Within r²SCAN+rVV10, the reaction Si-C + HF → Si-F + H-C of one molecule with one Si-C bond in amorphous SiCN:H with a hydrogen content of 21 at.% (simulation cell Si₄₆N₃₂C₂₆H₂₈) (at one 1.88 Å bond picked as typical, with the attacked Si bonded to 4 C, and the leaving C to 1 H and 3 Si at angles of 92°, 113° and 137° to the bond, in the product) (remark: the glass is a bond-switching model) is found to have a Bader effective charge of the Si being attacked of 2.77 e, a q_Bader(leaving C) of -1.42 e, a Bader effective charge of the F atom originating from the molecule of -0.89 e and a partial charge (Bader) on the transferred H of 0.11 e.
Within r²SCAN+rVV10, the B interstitial in wurtzite cadmium sulphide (remark: the spin is unsure; a lower state may be missing) is found to have an unpaired-electron count n_unp at a net charge of +3 of 0.0, an unpaired-electron count n_unp at a net charge of +1 of 0.0, an unpaired-electron count n_unp at a net charge of 0 of 1 and a local magnetic moment on the B atom in charge state 0, within its PAW sphere of 0.19 μB.